First-principles data

| Crystal | Space group | System | Method | Remark | Result |
|---|---|---|---|---|---|
| GaIn<sub>6</sub>Sb<sub>7</sub> | R3m, rhombohedral | - | PET-MAD-S 1.6 (machine-learned potential) | metallic, and in good metals electrons carry most of the heat; the lattice part leaves out scattering by electrons, so may be too high | minimum optical phonon frequency ω<sub>min</sub> at the Γ point (imaginary modes negative) 21.54 cm^-1; directionally averaged lattice thermal conductivity κ<sub>L</sub> at 300 K 11.08 W/(m·K); lattice contribution to the thermal conductivity normal to the c axis at 300 K 11.35 W/(m·K); lattice contribution to the c-axis thermal conductivity at 300 K 10.54 W/(m·K); average lattice thermal conductivity of the isotopically pure crystal at 300 K 11.14 W/(m·K) |
| beta-BW | - | +2.4% uniaxial strain along [010] | PET-OMat-S (machine-learned potential) | - | minimum optical phonon frequency ω<sub>min</sub> at the Γ point (imaginary modes negative) 146.7 cm^-1 |